Computed values

alpha-quartz SiO2 in P3221, interstitial Cu, charge +2, spin 1/2, about C1 symmetry, nucleus: Si with 4 O at 1.57 to 1.69 Å, 2.76 Å from the atom with the most spin, the higher in isotropic coupling's size of 2 such | PBEsol on HSE06 geometries | net spin on the atom (in its Voronoi cell) -0.001 electrons
beta-Si₃N₄, Al–O defect pair (Al_{Si}–Oᵢ), charge 0, spin 1/2, about C1 symmetry, nucleus: Si with 4 N at 1.71 to 1.81 Å, 2.67 Å from the atom with the most spin | r²SCAN on HSE06 geometries | net spin on the atom (in its Voronoi cell) 0.009 electrons
3C-GaP, gallium–phosphorus divacancy (v_{Ga}–v_{P}), charge -1, spin 1/2, about Cs symmetry, nucleus: Ga with 3 P at 2.31 to 2.32 Å, 4.21 Å from the atom with the most spin | r²SCAN on HSE06 geometries (remark: this charge is never the stable one) | net spin on the atom (in its Voronoi cell) 0.149 electrons
diamond cubic Si in Fd-3m, Au on Si's site next to B on Si's site, charge +1, spin 1/2, about C3v symmetry, nucleus: Si with 4 Si at 2.35 to 2.38 Å, 6.2 Å from the atom with the most spin, mean of 3 alike | PBEsol on HSE06 geometries (remark: sensitive to the k-mesh) | net spin on the atom (in its Voronoi cell) 0.024 electrons
4H-SiC, C–C defect pair (Cᵢ–Cᵢ), 4H polytype, charge +1, spin 1/2, about Cs symmetry, nucleus: Si with 4 C at 1.81 to 1.86 Å, 2.68 Å from the atom with the most spin | r²SCAN on HSE06 geometries | net spin on the atom (in its Voronoi cell) 0.076 electrons
monoclinic HfO2 in P21/c, Cr on Hf's site, charge 0, spin 1, about C1 symmetry, nucleus: Cr with 6 O at 1.80 to 2.28 Å, part of the defect and with the most spin | r²SCAN on HSE06 geometries | net spin on the atom (in its Voronoi cell) 2.034 electrons
wurtzite AlN in P63mc, C on N's site, charge +1, spin 1, about C1 symmetry, nucleus: C with 4 Al at 1.97 to 2.15 Å, part of the defect and with the most spin | r²SCAN on HSE06 geometries | net spin on the atom (in its Voronoi cell) 1.189 electrons
HfSiO₄ in I4₁/amd, tetragonal, oxygen divacancy (v_{O}–v_{O}), charge -1, spin 1/2, about C1 symmetry, nucleus: O with 1 Si at 1.70 Å and 2 Hf at 2.08 to 2.22 Å, 4.08 Å from the atom with the most spin | r²SCAN on HSE06 geometries (remark: this charge is never the stable one) | net spin on the atom (in its Voronoi cell) 0.018 electrons
zinc blende Si₀.₅Ge₀.₅, germanium–silicon divacancy (v_{Ge}–v_{Si}), an ordered alloy, charge +1, spin 1/2, about Cs symmetry, nucleus: Si with 4 Ge at 2.40 to 2.41 Å, 3.92 Å from the atom with the most spin | r²SCAN on HSE06 geometries | net spin on the atom (in its Voronoi cell) 0.034 electrons
cubic Y₂O₃ in Ia3̄, cubic, native O interstitial (Oᵢ), charge -1, spin 1/2, about C1 symmetry, nucleus: Y with 7 O at 2.29 to 2.40 Å, 2.36 Å from the atom with the most spin | hybrid DFT (HSE06) (remark: this charge is never the stable one) | net spin on the atom (in its Voronoi cell) -0.003 electrons | net s spin on the atom (in its PAW sphere) -0.001 electrons | net p spin on the atom (in its PAW sphere) -0.001 electrons | net d spin on the atom (in its PAW sphere) -0.004 electrons | net f spin on the atom (in its PAW sphere) 0.001 electrons
diamond-cubic Ge in Fd3̄m, cubic, lattice vacancy (v_{Ge}), at the measured lattice, charge -2, spin 1, about C3v symmetry, nucleus: Ge with 4 Ge at 2.45 to 2.47 Å, 4.27 Å from the atom with the most spin, mean of 6 alike | hybrid DFT (HSE06) (remark: the ground state is unsure; probably depends on the cell's size; sensitive to the k-mesh) | net spin on the atom (in its Voronoi cell) 0.036 electrons | net s spin on the atom (in its PAW sphere) 0.002 electrons | net p spin on the atom (in its PAW sphere) 0.020 electrons | net d spin on the atom (in its PAW sphere) 0.001 electrons
ordered Hf₀.₅Zr₀.₅O₂ in Pc, monoclinic, N-for-O substitution (N_{O}), polar orthorhombic phase, Hf and Zr in alternate (001) planes, charge 0, spin 1/2, on the O site with 2 Hf and 1 Zr at a mean 2.11 Å, about C1 symmetry, nucleus: Hf with 1 N at 2.10 Å and 6 O at 2.11 to 2.24 Å, 2.1 Å from the atom with the most spin | DD-PBE0 on HSE06 geometries (remark: this charge is never the stable one) | net spin on the atom (in its Voronoi cell) -0.003 electrons
Si2N2O in Cmc21, O on N's site next to a vacancy of N, charge +1, spin 1/2, about C1 symmetry, nucleus: Si with 1 O at 1.61 Å and 2 N at 1.70 to 1.72 Å, with the most spin | r²SCAN on HSE06 geometries (remark: this charge is never the stable one) | net spin on the atom (in its Voronoi cell) 0.281 electrons
hexagonal La₂O₃ in P3̄m1, trigonal, native O interstitial (Oᵢ), charge +1, spin 1/2, about Ci symmetry, nucleus: La with 7 O at 2.37 to 2.75 Å, 4.11 Å from the atom with the most spin, mean of 2 alike | hybrid DFT (HSE06) (remark: this charge is never the stable one) | net spin on the atom (in its Voronoi cell) 0.000 electrons
wurtzite GaN, gallium–nitrogen divacancy (v_{Ga}–v_{N}), charge +2, spin 1, about Cs symmetry, nucleus: Ga with 4 N at 1.93 to 1.94 Å, 1.93 Å from the atom with the most spin, mean of 2 alike | r²SCAN on HSE06 geometries | net spin on the atom (in its Voronoi cell) -0.002 electrons